First-principles data

Task: estimate the DFT-LDA result for orthorhombic SrFe₂OS₂ (Pmmn, no. 59) (remark: doubtful: it includes the strain energy of another functional's geometry).
Answer: formation energy -1.3 eV per atom

Q: What does DFT (PBEsol) give for a sheet of In3GaSe4 (+2% biaxial strain in its plane)?
A: The calculated band gap is 1.3 eV.

Q: What does MACE-MPA-0 (machine-learned potential) give for orthorhombic PdPb₄ (Ccce, no. 68)?
A: The volume is 29 Å³ per atom.

Task: estimate the DFT (PBEsol) result for tetragonal GeBiSbS₄ (I4̄m2, no. 119) (using the GeBiSbSe₄ cell parameters).
Answer: mean distance to the nearest neighbour 2.786 Å and mean distance from the S site to its first shell of neighbours 2.834 Å

Task: estimate the DFT (PBEsol) result for Cd2SSe (P3m1) (+3% biaxial strain in the (11-20) plane, other dimensions held) (remark: without LO-TO splitting).
Answer: highest zone-center phonon 238 cm⁻¹

Task: estimate the SevenNet-l3i5 (machine-learned potential) result for Fe7Ru (Im-3m).
Answer: bulk modulus 138 GPa

Q: What does DFT (PBEsol) give for 4H-silicon carbide (pressurized to 4 GPa)?
A: The static dielectric constant is 11.
In experiments on SiC (4H, P63mc) at ambient pressure, the static permittivity is 9.7 (300 K).

Task: estimate the DFT (PBEsol) result for orthorhombic CoNiB₂ (Amm2, no. 38) (biaxially strained by -3% in the (001) plane).
Answer: volume 7 Å³ per atom